Calculated properties

## RbYHgI$_6$ [P312]
r²SCAN+rVV10 results
electric field gradient (EFG) V$_{zz}$ at mercury nuclei: -1.59 ×10²¹ V/m²
η of the EFG at Hg: 0.00
abs(C$_Q$) for Hg: 14.9 MHz
Hg NQR frequency ν$_{NQR}$ (highest line): 7.43 MHz

## Ba$_6$AuIn$_2$N [P2$_1$/c]
r2SCAN results
electric field gradient (EFG) V$_{zz}$ at gold nuclei: 4.20 ×10²¹ V/m²
η of the EFG at Au: 0.77
abs(C$_Q$) for Au: 55.5 MHz
Au NQR frequency ν$_{NQR}$ (highest line): 30.4 MHz

## LaNiAu [P2$_1$/c]
r2SCAN results
electric field gradient (EFG) V$_{zz}$ at gold nuclei: 23.7 ×10²¹ V/m²
η of the EFG at Au: 0.44
abs(C$_Q$) for Au: 314 MHz
Au NQR frequency ν$_{NQR}$ (highest line): 162 MHz

## TmAuGe [P6$_3$mc]
r2SCAN results
electric field gradient (EFG) V$_{zz}$ at gold nuclei: 12.1 ×10²¹ V/m²
η of the EFG at Au: 0.00
abs(C$_Q$) for Au: 160 MHz
Au NQR frequency ν$_{NQR}$ (highest line): 79.8 MHz

## Ni$_5$IrZn$_4$ [P4/mmm]
r2SCAN results
electric field gradient (EFG) V$_{zz}$ at iridium nuclei: 1.54 ×10²¹ V/m²
η of the EFG at Ir: 0.00
abs(C$_Q$) for Ir: 30.5 MHz
Ir NQR frequency ν$_{NQR}$ (highest line): 15.2 MHz

## Ta4FePt [P4/mcc]
r2SCAN results
electric field gradient (EFG) V$_{zz}$ at platinum nuclei: -10.0 ×10²¹ V/m²
η of the EFG at Pt: 0.00

## LaPt$_4$B [P6/mmm]
r2SCAN results
electric field gradient (EFG) V$_{zz}$ at boron nuclei: -0.32 ×10²¹ V/m²
abs(C$_Q$) for B: 0.312 MHz
B NQR frequency ν$_{NQR}$ (highest line): 0.156 MHz

## TaMoIr$_2$ [P4/mmm]
r2SCAN results
electric field gradient (EFG) V$_{zz}$ at tantalum nuclei: 0.29 ×10²¹ V/m²
abs(C$_Q$) for Ta: 22.3 MHz
Ta NQR frequency ν$_{NQR}$ (highest line): 4.77 MHz
electric field gradient (EFG) V$_{zz}$ at molybdenum nuclei: 2.29 ×10²¹ V/m²

## Y$_4$PtAg$_3$ [Pmm2]
r2SCAN results
electric field gradient (EFG) V$_{zz}$ at platinum nuclei: -20.3 ×10²¹ V/m²
η of the EFG at Pt: 0.07

## TiMnPt$_2$Ga$_2$ [P-3m1]
r2SCAN results
electric field gradient (EFG) V$_{zz}$ at platinum nuclei: 21.6 ×10²¹ V/m²
η of the EFG at Pt: 0.00

## YHgIn$_2$ [P4/mmm]
r2SCAN results
electric field gradient (EFG) V$_{zz}$ at mercury nuclei: 14.3 ×10²¹ V/m²
η of the EFG at Hg: 0.00
abs(C$_Q$) for Hg: 134 MHz
Hg NQR frequency ν$_{NQR}$ (highest line): 67.0 MHz

## RbNa$_2$Au$_3$P$_2$ [R-3m]
r2SCAN results
electric field gradient (EFG) V$_{zz}$ at gold nuclei: -47.4 ×10²¹ V/m²
η of the EFG at Au: 0.03
abs(C$_Q$) for Au: 627 MHz
Au NQR frequency ν$_{NQR}$ (highest line): 313 MHz